At the DFT (r2SCAN) level, SrV2O5 [Pmmn] shows a V/N of 13 A^3/atom.

According to Boltzmann equation in r2SCAN, spinel CdIn2O4 has a r2SCAN BTE coherent share of κ_lat at 300 K of 3.18 %, a κ_L anisotropy (max/min) at 300 K from the r²SCAN phonon BTE of 1.00, a κ_lat along the lowest-conductivity axis (T = 300 K, BTE, r²SCAN) of 16.59 W/mK, an average phonon linewidth-to-frequency ratio at 300 K from the Boltzmann transport equation with r2SCAN of 1.42 % and a r2SCAN BTE lattice thermal conductivity at 300 K, averaged over x, y and z of 16.59 W/mK.